Simulation summary

| compound | space group | theory | AFQMC correction to the cohesive energy [eV atom⁻¹] |
|---|---|---|---|
| SbAs3 | R3 | AFQMC on cohesion (against r²SCAN+rVV10) | -0.16 |